First-principles data

formula; case; method; remark; core-level C 1s binding energy (from the vacuum level of the adsorbate-free surface, calibrated to one measured line) [eV]
dehydrated amorphous SiO2 with strained, exposed Si sites and 1.4 free OH/nm²; C atom (bonded to 3 H and C) of intact adsorbed butanal, coverage 0.69 per nm²; PBEsol ΔSCF on r²SCAN+rVV10 geometries; "its lab check passed, but had no case like this; one small patch, and a learned potential made the glass; the surface is metastable, as it has a lower form; at best metastable, as a reacted form is lower"; 291.12